At the r²SCAN+rVV10 level, scandium thiophosphate (ScPS4) (P-1) shows a magnetic moment of 0.00 Bohr magnetons per atom.

According to r²SCAN+rVV10, K4GeSe4 (P-43n) has a magnetic moment of 0.00 Bohr magnetons per atom.

According to DFT-r2SCAN, Hf2GaN (P63/mmc) has a magnetic moment of 0.00 Bohr magnetons per atom.

At the DFT-PBE level, Ba2Ca2Al3Si3 (Amm2) shows a magnetic moment of 0.00 Bohr magnetons per atom.

At the r²SCAN+rVV10 level, PbIF (P4/nmm) shows a magnetic moment of 0.00 Bohr magnetons per atom.

At the r²SCAN+rVV10 level, Rb2BaO2 (P-3m1) shows a magnetic moment of 0.00 Bohr magnetons per atom.

According to DFT-r2SCAN, CaRh2Si2 (I4/mmm) has a magnetic moment of 0.00 Bohr magnetons per atom.

At the DFT-r2SCAN level, ZnBe3TeO7 (R3m) shows a magnetic moment of 0.00 Bohr magnetons per atom.

According to r²SCAN+rVV10, KHTe (R3m) has a magnetic moment of 0.00 Bohr magnetons per atom.

At the DFT (LDA) level, Zr2SiP3 (P-4m2) shows a magnetic moment of 0.00 Bohr magnetons per atom.

At the DFT-r2SCAN level, Zr2Cu3Al10 (P4/mmm) shows a magnetic moment of 0.00 Bohr magnetons per atom.

At the r²SCAN+rVV10 level, ordered K0.5Na0.5ZnP (P-3m1) shows a magnetic moment of 0.00 Bohr magnetons per atom.